Q: What does r2SCAN+rVV10 give for the etch step (*O)2SiF2 + H2O(g) + H2O(g) → (*O)SiF2(OH) + *OH + H2O(g) (H2O breaking the Si-O back bond, with a second H2O as the proton's relay; once the site has reacted with 1 HF) on hydroxylated (101) face of α-cristobalite (SiO₂) bearing 4.9 Q³ silanols per nm² (1.63 nm² surface cell) (remark: the saddle covers only a later part of the step; the saddle covers only part of the step; charges from the smooth valence density)?
A: The Bader charge of the reacting Si atom at the transition state is 3.27 e.